{"formula": "ZIS (ZnIn2S4)", "case": "Bi replacing Zn (Bi_{Zn}) in a sheet, under +1.2% of biaxial strain in its plane, 1 in 4", "xc": "PBE+D3", "remark": "doubtful", "net spin magnetization integrated over the cell [Bohr magnetons]": 0.000, "largest on-site spin moment [Bohr magnetons]": 0.000}
{"formula": "matlockite-type BaFI", "case": "neutral I self-interstitial (I_{i}), 24-atom cell", "xc": "DFT (PBEsol)", "remark": "doubtful", "net spin magnetization integrated over the cell [Bohr magnetons]": 0.333, "largest on-site spin moment [Bohr magnetons]": 0.069}
{"formula": "La5YO9", "sg": "R3", "case": "neutral La vacancy (site 3 of 3), 30-atom cell", "xc": "DFT (PBE)", "net spin magnetization integrated over the cell [Bohr magnetons]": 3, "largest on-site spin moment [Bohr magnetons]": 0.306}
{"formula": "rhombohedral KYF2I2", "sg": "R3m, #160", "case": "Te replacing I (Te_{I}) (6-fold site), 1 in 8", "xc": "DFT-LDA", "remark": "doubtful: the moment doesn't fit the electron count, so bands are partly filled on this k-mesh", "net spin magnetization integrated over the cell [Bohr magnetons]": 0.555, "largest on-site spin moment [Bohr magnetons]": 0.075}